First-principles data

## interstitial S at the (10 -6 -4 1)/(8 -6 -2 -9) asymmetric grain boundary (70°) of hcp Ru, MLIP stability rank 2/76 (rank 1 most stable), solute coverage 0.99 atoms/nm²
GGA-PBEsol results
remark: not checked against measurements; the solute changed the boundary's structure
segregation energy from its most stable site in bulk Ru (negative if bound): -2.77 eV